1. Au8MnCu3 (C2/m, no. 12): HISS density of states within about 0.4 eV of the Fermi energy 0.235 states/eV per atom, spin polarization near E_F -3.57 %, largest local spin magnetic moment μ_spin 4.598 Bohr magnetons